First-principles data

formula; system; theory; remark; result
Si(111):F (1 F per top Si); "etch step (*Si)2SiF2 + Br2(g) → (*Si)SiBrF2 + *SiBr (Br2 breaking the Si-Si back bond; once the site has reacted with 1 F2), periodic slab with a lateral area of 1.15 nm²"; HSE06-D3(BJ)//r2SCAN+rVV10 with a ωB97M-V cluster correction; "not checked against measurements; an adsorbed atom starts beneath the surface"; energy change on adsorption of the intact reactant (negative if bound) -0.21 eV
amorphous indium gallium zinc oxide with an atomic ratio of In:Ga:Zn = 1:4:1; O atom (bonded to 1 In, 1 Ga and 1 Zn at 1.85 to 2.04 Å), defect-free quenched configuration #6; LAK on r2SCAN geometries; "such values missed their lab check; a learned potential made the glass"; nuclear quadrupole coupling constant C_Q of ¹⁷O 4.28 MHz
SnO2 with an amorphous structure; reaction Sn-O + HBr → Sn-Br + H-O of one molecule with one Sn-O bond, for cleavage of one 2.04 Å bond selected for a low transition-state energy, where the attacked Sn has 6 O neighbors and the departing O has 3 Sn neighbors, with angles of 100° and 121° to the bond at that O; PBE0-D3(BJ) on r2SCAN+rVV10 geometries; "the same calculation in r2SCAN+rVV10 missed its lab check on reaction energies; a learned potential made the glass; other bonds change too; the search is unsure in glasses with a metal; the molecule splits at another bond first; the attacked bond doesn't fully break"; reaction energy relative to the gas-phase molecule and the pristine glass (negative = exothermic) 0.32 eV
clean α-Al2O3(1-102); reacted acetylacetone (enol) (split into C5H7O2 (on Al) and H (on O)), adsorbed at a surface density of 0.82 × 10¹⁴ per cm²; r2SCAN on r2SCAN+rVV10 geometries; other products may be lower; vacuum level (VL) shift due to the adsorbate, referenced to the adsorbate-free surface -0.69 eV